DFT results

SnInCuPtIrHf₃Sb (No. 156); DFT (r2SCAN); incompressibility: 142 GPa